{"compound": "Ru4Hf3N7", "space_group": "C2/m", "method": "LDA", "D(E) averaged from about 0.4 eV below to about 0.4 eV above E_F [states/eV per atom]": 0.594}
{"compound": "Ir10NbZr", "space_group": "C2/m", "method": "r2SCAN", "D(E) averaged from about 0.4 eV below to about 0.4 eV above E_F [states/eV per atom]": 0.718, "polycrystalline shear modulus in the Voigt-Reuss-Hill approximation [GPa]": 193.5, "modulus of elasticity (Hill average) [GPa]": 484.3, "Poisson's ratio from the Hill-averaged bulk and shear moduli": 0.252, "longitudinal acoustic velocity (polycrystalline average) [km/s]": 5.455, "v_t (polycrystal) [km/s]": 3.143}